DFT results

r²SCAN predicts that Fe2RhPd (I4/mmm) has a magnetization M of 0.00 Bohr magnetons per atom. r²SCAN predicts that monoclinic CsAlSiS4 (C2, No. 5) has an electronic contribution to the dielectric constant of 2.97. HSE06 with spin-orbit coupling predicts that triclinic WSeBr4 (P-1, No. 2) has a HSE06 spin-splitting energy ΔE at the CBM of 0.000 meV, a HSE06+SOC band gap of 1.90 eV, a spin splitting at the top of the valence band with the HSE06 hybrid functional of 0.000 meV, a linear spin-splitting coefficient at the conduction band minimum (HSE06) of 0.00 eV Å, a HSE06 k-linear spin-splitting coefficient at the VBM of 0.00 eV Å and an offset of the smallest direct gap above the band gap from the HSE06 hybrid functional with spin-orbit interaction of 0.13 eV. a learned potential, harmonic, on a structure that the potential relaxed and DFT didn't gives CsLa2CuSe4 (Cmcm) (element: Cu) a lowest Γ-point optical phonon frequency from a machine-learned potential (negative if imaginary) of 32 cm⁻¹, an ω_max(Γ) (MLIP, no LO-TO splitting) of 211 cm⁻¹, a MLIP-predicted frequency of the softest cell-doubling mode (negative for an unstable mode) of 20 cm⁻¹, a largest imaginary phonon frequency from a machine-learning potential (given as negative, 0 if none) of 0 cm⁻¹, a maximum phonon frequency (machine-learning potential) of 226 cm⁻¹ and a MLIP-predicted mean phonon wavenumber of 116 cm⁻¹.